First-principles data

According to r²SCAN molecular dynamics, the recoil ejection of Cl from the surface of reconstructed amorphous InGaZnO4 with OH, plus 0.9 HCl per nm² (kick along the outward normal to the Cl atom, which has 1 Cl-In bond to the surface and is outermost, 1.16 nm² cell at 0 K, one trajectory after a recoil of 4.817 eV) (remark: a learned potential made the glass) has a force pulling the Cl back (at 10.3 fs) of 1.59 eV/Å, a force pulling the Cl back (at 22.3 fs) of 1.59 eV/Å, a force pulling the Cl back (at 34.3 fs) of 1.29 eV/Å, a force pulling the Cl back (at 47.8 fs) of 0.98 eV/Å and a force pulling the Cl back (at 62.8 fs) of 0.70 eV/Å.